Compound  Space group  Method  Remark  Magnetic moment per atom [μB per atom]
trigonal CdGa32Al3N36  P3m1, #156  DFT-r2SCAN  the magnetic order is undecided  0.01
tetragonal Ta9W12SnBi  I4/mmm, #139  DFT-r2SCAN  -  0.00
rhombohedral Ba3Sc4O9  R-3, #148  DFT-r2SCAN  -  0.00
CaY14HfON15  P4/mmm  r2SCAN+rVV10  -  0.00
monoclinic Sc15Ru8OsPt7Si  Cm, #8  DFT-PBEsol  -  0.00
ThCu4Al8  I4/mmm  DFT-r2SCAN  -  0.00
orthorhombic PrC16Br2  Pmma, #51  r2SCAN+rVV10  4f moments left out  0.00
L21 Ru2HfAl  -  DFT-r2SCAN  -  0.00